First-principles data

| Compound | Symmetry | Functional | Formation energy per atom [eV/atom] | expt. |
|---|---|---|---|---|
| Pt<sub>6</sub>AuAl | P4/mmm | r²SCAN | -0.33 | - |
| Cs<sub>3</sub>Pb<sub>2</sub>Cl<sub>4</sub>F<sub>3</sub> | Imm2 | r2SCAN+rVV10 | -2.27 | - |
| CaSiF6 (calcium hexafluorosilicate) | R-3 | r²SCAN | -3.77 | CaSiF6 (tetragonal): formation enthalpy -2824 kJ/mol (298.15 K) |
| Yb2AmSbO6 | P21/c | r²SCAN | -2.74 | - |
| Hf<sub>2</sub>TiRh<sub>4</sub>As<sub>4</sub> | Pm | r²SCAN | -0.88 | - |
| Hf<sub>4</sub>Ru<sub>7</sub>As<sub>6</sub> | Im-3m | r²SCAN | -0.71 | - |
| WBr2Cl2 | C2/m, no. 12 | r2SCAN+U+rVV10 | -0.76 | - |
| La<sub>6</sub>Al<sub>2</sub>SiSe<sub>14</sub> | P3 | r2SCAN+rVV10 | -1.85 | - |